Formula	System	Theory	Remark	Result
decomposition of adsorbed BH2N(C(CH3)(NCH(CH3)2))(CH(CH3)2) to adsorbed N,N'-diisopropylacetamidinate and adsorbed BH2 on Cu(111)	iPr-amd: N,N'-diisopropylacetamidinate	optB88-vdW//rev-vdW-DF2	not checked against measurements	ΔE_rxn (species adsorbed separately) 1.09 eV
SiH2Cl* → SiH2* + Cl* on Co/Si-terminated CoSi2(110)	-	RPBE//rev-vdW-DF2	not checked against measurements	ΔE_rxn (species adsorbed separately) 0.11 eV
decomposition of surface-bound CCCCHO to surface-bound CCCCO and hydrogen adatom on Ru(10-11)	-	r2SCAN+rVV10//rev-vdW-DF2	not checked against measurements	ΔE_rxn (species adsorbed separately) 0.11 eV
dissociation of adsorbed Si2H6 into 2 adsorbed SiH3 on Mo(110) at a Br precoverage of 3.6 nm⁻²	lateral cell area: 1.12 nm²	rev-vdW-DF2	not checked against measurements; it may split as it lands; an adsorbed state may be short-lived	ΔE_rxn (species adsorbed separately) -2.21 eV
CH3CH2CH2* → CH3CHCH2* + H* on Al/Ni-terminated NiAl(110)	-	rev-vdW-DF2	not checked against measurements	ΔE_rxn (species adsorbed separately) 0.05 eV
reaction NO* → N* + O* on N-terminated ε-TaN(10-11)	-	optB88-vdW//rev-vdW-DF2	not checked against measurements	ΔE_rxn (species adsorbed separately) -2.90 eV
surface reaction hfac(ads) + CH3OH(ads) → Hhfac(ads) + CH3O(ads) on Rh(211)	Hhfac: hexafluoroacetylacetone (enol), hfac: hexafluoroacetylacetonate	optB88-vdW//rev-vdW-DF2	not checked against measurements	ΔE_rxn (species adsorbed separately) -0.39 eV
*CH3NH → *CH2NH + *H on Al3Ti(110) (Al-terminated)	-	rev-vdW-DF2	not checked against measurements	ΔE_rxn (species adsorbed separately) 0.82 eV
H/Si(111) at a coverage of one H on every top-layer Si atom	etch step (*Si)3Si• + Cl2(g) → (*Si)3SiCl + Cl(g) (the dangling bond taking Cl from Cl2), 1.15 nm² slab model	r2SCAN+rVV10	not checked against measurements; other bonds change too; without the halogen atom's spin-orbit coupling	E(separated products) − E(separated reactants) -1.72 eV; ΔE_rxn from isolated reactants to adsorbed products (before desorption) -3.27 eV
amorphous Si3N4 with 4.3 NH2 and 4.3 NH per nm²	reaction N-H* + Hf(NEtMe)4 → N-Hf(NEtMe)3* + HNEtMe (Hf(NEtMe)4 = tetrakis(ethylmethylamido)hafnium) at a full inhibitor layer of acetylacetone (enol) (bound by Hacac + NH2* → C5H7O2* + NH3; 3.4 per nm²), less one molecule per cell,, 1.16 nm² cell	ωB97M-V//r2SCAN+rVV10	not checked against measurements; its edge-sharing tetrahedra may be unusually reactive; one patch of a glass that a learned potential made; the slab has a lower form	reaction energy to the adsorbed products, relative to the separated reactants 1.16 eV; ΔE, separated reactants → separated products 1.02 eV
reaction of Al(CH3CH(CH2)CH3)3I* with TaI4* to form Al(CH3CH(CH2)CH3)2I* and Ta(CH3CH(CH2)CH3)I4* on aluminum-terminated Al3Ta(110)	-	rev-vdW-DF2	this method puts whole depositions too far uphill	ΔE_rxn (species adsorbed separately) 0.69 eV
otherwise clean Si(001)-2×1 with one C atom occupying the closest equivalent top site that is not bonded to the site	reaction Cl* + H* → HCl(g) (recombinative desorption) at the two atoms of one dimer (Si-Cl and Si-H), lateral cell area of 2.36 nm²	RPBE//r2SCAN+rVV10	not checked against measurements	reaction energy to the separated products 2.37 eV
reaction Rh(Cp)* → Rh* + (Cp)* on Al/Rh-terminated RhAl(110)	-	rev-vdW-DF2	this method puts whole depositions too far uphill	ΔE_rxn (species adsorbed separately) 0.84 eV
clean W(110) surface	reaction [C5H14NSi]* + Si2Cl6 → Cl* + [C5H14NSi]Si(SiCl3)Cl2* at a full inhibitor layer of (dimethylamino)trimethylsilane (bound by SiMe3(NMe2) → SiC5H14N* + ½ H2; 2.0 per nm²), slab cell with a surface area of 1.48 nm²	optB88-vdW//r2SCAN+rVV10	not checked against measurements	reaction energy to the adsorbed products, relative to the separated reactants -0.29 eV
amorphous SiBCN containing 8 atomic percent hydrogen (modeled as Si28B24N54C8H10)	reaction B-N + H2 → B-H + H-N of one molecule with one B-N bond, single site chosen for low TS energy: bond length 1.46 Å, attacked B bound to 1 N and 2 C, leaving N bound to 1 B and 2 Si at 98° and 130° to the reacting bond	PBE0-D3(BJ) on r2SCAN+rVV10 geometries	the same calculation in r2SCAN+rVV10 missed its lab check on reaction energies; the glass is a bond-switching model; this glass's gap and easiest reactions may be those of defects; the attacked bond doesn't fully break	net reaction energy E_rxn (reference: molecule in vacuum and empty glass matrix, negative values favorable) -0.84 eV
amorphous HfO2 surface bearing 6.7 OH groups per nm²	reaction O-H* + HfCpCl3 → O-Hf(C5H5)Cl2* + HCl (HfCpCl3 = trichloro(cyclopentadienyl)hafnium) at a full inhibitor layer of bis(dimethylamino)dimethylsilane (bound by SiMe2(NMe2)2 + H* → SiC4H12N* + C2H7N; 1.7 per nm²), slab cell with a surface area of 1.19 nm²	optB88-vdW//r2SCAN+rVV10	not checked against measurements; one patch of a glass that a learned potential made	ΔE, separated reactants → separated products 0.67 eV